compound & symmetry & case & method & remark & E$_{ads}$ of CO (HSE06+D4) [eV] \\
\hline
tetragonal Ga1 Nd1 Sb2 & I$\bar{4}$2d & (116) slab & the study of adsorption in HSE06+D4 (starting from r²SCAN's structures) & on one of two sides that nearly tie & -0.70 \\
orthorhombic Cu2 In2 S5 Zn1 & C222$_1$ & (011) slab, slab: large & the study of adsorption in HSE06+D4 (starting from r²SCAN+rVV10's structures) & - & -0.63 \\
calcium ferrite-type strontium indate & - & (001) slab & the study of adsorption in HSE06+D4 (starting from r²SCAN+rVV10's structures) & - & -0.54 \\
cubic Ba2 O6 Pa1 Sc1 & Fm$\bar{3}$m & (210) slab, slab: large & the study of adsorption in HSE06+D4 (starting from r²SCAN's structures) & - & -1.18 \\
orthorhombic Ag1 Ba1 Tb1 Te3 & Cmcm & (010) slab, slab: large & the study of adsorption in HSE06+D4 (starting from r²SCAN's structures) & - & -0.37 \\
luzonite-type InGa$_3$P$_4$ & - & (100) slab & the study of adsorption in HSE06+D4 (starting from r²SCAN's structures) & - & -0.27 \\
monoclinic Ag1 Al1 P2 Se6 & C2 & (001) slab & the study of adsorption in HSE06+D4 (starting from r²SCAN+rVV10's structures) & - & -0.12 \\
tetragonal Mg1 S2 Zn1 & P$\bar{4}$m2 & (112) slab & the study of adsorption in HSE06+D4 (starting from r²SCAN's structures) & - & -0.57 \\